Simulation summary

4H-silicon carbide, F_C–Ge_Si center, 4H polytype, charge +1, on the C site with 4 Si at 1.89 Å and the Si site with 4 C at 1.89 to 1.90 Å, atom: F with 2 Si at 1.79 to 1.80 Å, part of the defect by r2SCAN ΔSCF (remark: such values missed their lab check, which had only other elements) -> F 1s core-level shift with respect to F_C in the +1 charge state 0.00 eV, initial-state contribution to the F 1s core-level shift relative to substitutional F on the C site in charge state +1 -0.01 eV, final-state contribution to the F 1s core-level shift relative to F on the C site in charge state +1 0.01 eV
hydroxylated wurtzite ZnO(0001) surface with 5.6 OH per nm² in bridge sites, F atom (bonded to Zn of the surface; accepting an H bond from O) of reacted NF3 (split into NO (with O from the slab, on O) and 3 × F (on Zn)), areal coverage of 0.92 per square nanometer by PBEsol ΔSCF on r2SCAN+rVV10 geometries (remark: not checked against measurements; the slab has an unscreened polarization field; other products may be lower) -> F 1s core-level shift (CLS) from the line of F bound to N in gas-phase NF3 -7.79 eV